Task: estimate the HSE06 result for Ba2CdGa2O6 (C2/m).
Answer: me* 0.36 m₀

Q: What does GGA-PBEsol give for CaGeTe2 (Pm, no. 6) (remark: doubtful)?
A: The me* is 0.22 m₀.

Q: What does r2SCAN+rVV10 give for Cs2KCoH6 (Fm-3m, no. 225)?
A: The me* is 1.12 m₀.

Q: What does GGA-PBEsol give for GaAl5P3As3 (P3m1, no. 156)?
A: The me* is 0.35 m₀.

Task: estimate the r²SCAN result for NaCaCdBi (F-43m, no. 216) (remark: doubtful: the gap is so narrow that the bands may be inverted).
Answer: me* 0.15 m₀

Q: What does HSE06 give for Ba3NiO4 (I4/mmm, no. 139)?
A: The me* is 0.93 m₀.

Q: What does r²SCAN give for GdTeF (P4/nmm)?
A: The me* is 0.37 m₀.

Task: estimate the r²SCAN result for Pb4SSe2Te (Cmmm, no. 65) (remark: doubtful).
Answer: me* 0.15 m₀

Task: estimate the r2SCAN+D4 result for Cd2ZnO3 (Cc, no. 9) (remark: doubtful: the gap is so narrow that the bands may be inverted).
Answer: me* 0.06 m₀

Task: estimate the GGA-PBEsol result for In4GeO8 (C2/m, no. 12).
Answer: me* 0.21 m₀

Q: What does GGA-PBEsol give for CsCu3Se2 (P-3m1, no. 164) (remark: doubtful: two programs disagree under PBEsol)?
A: The me* is 0.37 m₀.

Task: estimate the r²SCAN result for Cd4ZnSTe4 (R3m, no. 160).
Answer: me* 0.11 m₀

Q: What does GGA-PBEsol give for Ga2Si2O7 (Fd-3m, no. 227)?
A: The me* is 0.27 m₀.

Task: estimate the LDA result for CaInFeF6 (P312, no. 149) (remark: doubtful).
Answer: me* 6.33 m₀

Task: estimate the HSE06+D3(BJ) result for Ga2In2Te5Se (Cm, no. 8) (remark: doubtful).
Answer: me* 0.12 m₀

Q: What does MS0 give for In3BP4 (P-4m2, no. 115) (remark: doubtful)?
A: The me* is 0.18 m₀.

Q: What does SCAN+rVV10 give for SrHOI (P63mc, no. 186)?
A: The me* is 0.35 m₀.

Q: What does mBJ give for AuGaTeSe (I212121, no. 24) (remark: doubtful: the gap is so narrow that the bands may be inverted)?
A: The me* is 0.04 m₀.

Task: estimate the GGA-PBEsol result for Cs5RbCl2Br4 (C2/m, no. 12).
Answer: me* 0.38 m₀

Task: estimate the LDA result for SrAg2Se2 (P-3m1, no. 164).
Answer: me* 0.07 m₀

Q: What does LDA give for Sn2TeSe2S4 (C2, no. 5) (remark: doubtful: the gap is so narrow that the bands may be inverted)?
A: The me* is 0.39 m₀.

Q: What does r²SCAN give for ZnHgSi2O6 (R3)?
A: The me* is 0.34 m₀.

Task: estimate the MS2 result for CsAuSe (Cmcm, no. 63).
Answer: me* 0.39 m₀

Task: estimate the GGA-PBEsol result for RbHgInF6 (P312, no. 149).
Answer: me* 0.71 m₀